detailed balance with unit sticking on optB88-vdW//rev-vdW-DF2 run on Al(CH3)3 adsorbed on Rh(100) (remark: the same calculation in rev-vdW-DF2 missed its lab check on binding energies) finished: log10 of the desorption rate constant in s⁻¹ at 200 °C = -3.7, log10 of the desorption rate constant in s⁻¹ at 300 °C = 0.3, log10 of the desorption rate constant in s⁻¹ at 400 °C = 3.0
detailed balance with unit sticking on RPBE//rev-vdW-DF2 run on AlHI2 adsorbed on the Al-terminated NiAl(100) surface (remark: the same calculation in rev-vdW-DF2 missed its lab check on binding energies) finished: log10 of the desorption rate constant in s⁻¹ at 200 °C = -3.1, log10 of the desorption rate constant in s⁻¹ at 300 °C = 0.4, log10 of the desorption rate constant in s⁻¹ at 400 °C = 2.8
detailed balance with unit sticking on rev-vdW-DF2 run on CH3CH(CH3)NH2 adsorbed on η2-CuAl(001) terminated by Al and Cu (axes b < c < a) (remark: this method missed its lab check on binding energies) finished: log10 of the desorption rate constant in s⁻¹ at 200 °C = 2.7, log10 of the desorption rate constant in s⁻¹ at 300 °C = 5.1, log10 of the desorption rate constant in s⁻¹ at 400 °C = 6.8
detailed balance with unit sticking on optB88-vdW//rev-vdW-DF2 run on CH3NHCCH on the θ-CuAl2(101) surface terminated by Al and Cu (remark: the same calculation in rev-vdW-DF2 missed its lab check on binding energies) finished: log10 of the desorption rate constant in s⁻¹ at 200 °C = -9.1, log10 of the desorption rate constant in s⁻¹ at 300 °C = -4.3, log10 of the desorption rate constant in s⁻¹ at 400 °C = -1.0